DFT (r2SCAN) run on ruthenium substituted for molybdenum at the (114)[1-10] symmetrical tilt grain boundary in C11b-structured MoSi2, substituting for Mo 2.6 Å from the boundary plane, one solute atom per 0.81 nm² (remark: not checked against measurements) finished: segregation energy E_seg (zero: solute substituting in bulk MoSi2, negative: bound) = -0.54 eV
DFT (r2SCAN) run on As on the Si site at the coincidence interface between tetragonal MoSi2(110) and N-terminated TiN(111), substituting on the most open Si site, one solute atom per 0.71 nm², matched at 4:9 surface cells, rotated by 0.1°, TiN strained by 0.9% and 0.6% (remark: not checked against measurements; an idealized interface, with no sites tried inside the TiN) finished: segregation energy E_seg (zero: solute substituting in bulk MoSi2, negative: bound) = -0.93 eV